First-principles data

Crystal	Symmetry	Functional	Result
GaAl₂VO₆	#146	r2SCAN+U shifted to the HSE06 gap	ordinary refractive index at 589 nm 1.92; refractive index at 589 nm for light polarized along c 1.88
LaAuIn₆	#123	r²SCAN	La 5d projected DOS at the Fermi level (states/eV per La atom) 0.39; La 4f projected DOS at the Fermi level (states/eV per La atom) 0.20; Au 5d projected DOS at the Fermi level (states/eV per Au atom) 0.038; In 5s projected DOS at the Fermi level (states/eV per In atom) 0.060; In 5p projected DOS at the Fermi level (states/eV per In atom) 0.17
TaVW₆	#123	r²SCAN	real part of the dielectric constant at a wavelength of 633 nm -1.7; ε2 at 633 nm 24
Sr₅SnSe₆	#12	r2SCAN + SOC	spin-splitting energy ΔE (VB) 0.00 meV; coefficient α of the SOC-induced valence-band spin splitting 0.00 eV Å; CB spin splitting 0.00 meV; spin-splitting coefficient αCB 0.00 eV Å
Ni₂RuSe₄	#2	r²SCAN	net spin moment 0.0 μB per atom
PaZr₄S₈	#166	r²SCAN	mean atomic volume 22 Å³/atom
Nd2O2S	P-3m1	r²SCAN	EFG Vzz (O) -1.31 ×10²¹ V/m²; η of the EFG at O 0.00; magnitude of the O quadrupole coupling constant 0.809 MHz; highest nuclear quadrupole resonance frequency of oxygen 0.243 MHz; EFG Vzz (S) 1.11 ×10²¹ V/m²; η of the EFG at S 0.00
C28H46Li2N4	P-1	HSE06	calculated Eg^dir 1.22 eV; calculated Eg (with SOC) 1.20 eV
CsMnHfS₃	#63	HSE06	calculated Eg (one spin channel) 2.10 eV
NiInZrS₃	#11	r²SCAN	NN Ni–S separation 2.25 Å; NN Zr–S separation 2.52 Å; NN In–S separation 3.07 Å
Ti₂PtZn₂	#139	r²SCAN	volume scaling exponent of the magnetic moment 0.88; bulk modulus of elasticity 136 GPa
SrBiF₅	#15	r2SCAN shifted to the HSE06 gap + SOC	direct absorption onset at α = 1 μm⁻¹ 5.19 eV; calculated absorption onset relative to the band gap 0.02 eV; direct absorption onset at α = 10 μm⁻¹ 5.43 eV; optical absorption coefficient for vertical transitions at a wavelength of 589 nm 0.00 per μm; theoretical maximum power conversion efficiency of a 0.5 μm thick solar cell from direct absorption 0.0 %
Fr₂NaSb	#194	r2SCAN+rVV10	EFG Vzz (Fr) -2.16 ×10²¹ V/m²; η of the EFG at Fr 0.00; EFG Vzz (Na) 1.72 ×10²¹ V/m²; η of the EFG at Na 0.00; magnitude of the Na quadrupole coupling constant 4.32 MHz; highest nuclear quadrupole resonance frequency of sodium 2.16 MHz
PrBi2O4Cl	P4/mmm	r²SCAN	average Bader charge of Pr 2.26 e; average Bader charge of Bi 1.89 e; average Bader charge of O -1.32 e; average Bader charge of Cl -0.78 e
Ba₃In₂MoO₉	#71	r²SCAN	K/μ 1.85; speed of sound (longitudinal) 5.97 km/s; transverse speed of sound 3.35 km/s; average elastic wave velocity vm 3.72 km/s; characteristic Debye temperature Θ 455 K; minimal lattice thermal conductivity (k_min) 1.2 W/m·K
TaMoCo₄	#164	r²SCAN	N(EF) with SOC 1.03 per eV per atom
Sr₂CaSnS₄	#10	r2SCAN+rVV10	44 component of the elastic stiffness tensor in Voigt notation 46.0 GPa; 55 component of the elastic stiffness tensor in Voigt notation 46.2 GPa; 66 component of the elastic stiffness tensor in Voigt notation 34.7 GPa; 15 component of the elastic stiffness tensor in Voigt notation -15.2 GPa; 25 component of the elastic stiffness tensor in Voigt notation 14.4 GPa; 35 component of the elastic stiffness tensor in Voigt notation 0.7 GPa
double perovskite Sr₂CeIrO₆	-	r²SCAN	modulus of elasticity in shear 53.7 GPa; Young's modulus 144 GPa; Poisson ratio (ν) 0.34; calculated density 7.10 g/cm3; bulk modulus of elasticity 151 GPa; AU 0.64
Ra₃Np₂N₆	#139	r²SCAN	plasma frequency ωp 1.78 eV; vF,rms 2.02 ×10⁵ m/s; ρλ 33.0 ×10⁻¹⁶ Ω m²; smallest principal plasma frequency 0.46 eV; largest principal value of ωp 2.15 eV; figure of merit ρλ along the optimal transport axis 22.5 ×10⁻¹⁶ Ω m²
Sc3Ag2In3	P-62m	r²SCAN	plasma frequency ωp 3.90 eV; vF,rms 4.71 ×10⁵ m/s; ρλ 15.9 ×10⁻¹⁶ Ω m²; smallest principal plasma frequency 3.07 eV; largest principal value of ωp 5.17 eV; figure of merit ρλ along the optimal transport axis 9.60 ×10⁻¹⁶ Ω m²
MgNi₃Si₂	#191	r²SCAN	plasma frequency ωp 5.36 eV; vF,rms 5.09 ×10⁵ m/s; ρλ 10.4 ×10⁻¹⁶ Ω m²; smallest principal plasma frequency 3.71 eV; largest principal value of ωp 7.66 eV; figure of merit ρλ along the optimal transport axis 5.73 ×10⁻¹⁶ Ω m²
TiTa₂V₂B₆	#65	r²SCAN	plasma frequency ωp 3.49 eV; vF,rms 4.72 ×10⁵ m/s; ρλ 20.3 ×10⁻¹⁶ Ω m²; smallest principal plasma frequency 3.24 eV; largest principal value of ωp 3.69 eV; figure of merit ρλ along the optimal transport axis 17.5 ×10⁻¹⁶ Ω m²
La₂Cu₂Ag₃	#12	r²SCAN	interband contribution to ε2 at 3 eV 8.9; interband contribution to ε2 at 5 eV 5.4
Co6Sn4B	P63/mmc	r²SCAN	mean atomic volume 14 Å³/atom